| crystal | symmetry | functional | calculated band gap [eV] |
|---|---|---|---|
| Sr3SnO | R-3m | HSE06 | 0.97 |
| Be6BPO4N4 | Pmn21 | HSE06 | 6.56 |